| formula | symmetry | theory | shear modulus (VRH average) [GPa] | VRH Young's modulus [GPa] | highest Γ-point phonon frequency of the simulation cell [cm-1] | enthalpy of mixing ΔH_mix from the Pm-3m end members NiAl and RhAl [meV/atom] | Poisson's ratio (Hill) |
|---|---|---|---|---|---|---|---|
| NiRh3Al4 | Im-3m | PET-OMAD-S (machine-learned potential) | 74.23 | 196.2 | 349.2 | 22.78 | 0.321 |